## Ta3N5 (Cmcm, no. 63), point defect K_Ta, site 8f (6 × N, mean bond length 2.09 Å)
r2SCAN results
nearest-neighbor K-N distance (charge state -2): 2.38 Å
magnitude of the K displacement from its lattice site for defect charge -2: 0.76 Å
nearest-neighbor K-N distance (charge state -4): 2.24 Å
magnitude of the K displacement from its lattice site for defect charge -4: 0.27 Å